First-principles data

We ran r2SCAN+rVV10 on the etch step *Zr + *OH + HCl(g) → *Zr-Cl + H2O(g) (HCl turning OH into H2O) on hydroxylated monoclinic ZrO2(-111), with 2.3 terminal OH, 2.3 bridging OH and 2.3 H2O per nm² (in-plane cell area of 1.33 nm²) and found that its new Zr-Cl bond length in the product is 2.60 Å.